First-principles data

Formula  Symmetry  Case  Method  Density of states within about 0.4 eV of the Fermi level [states/eV per atom]
Ti2CN  R-3m  Pb_Ti defect (next to 6 C), 6.25% Pb  PBEsol  0.312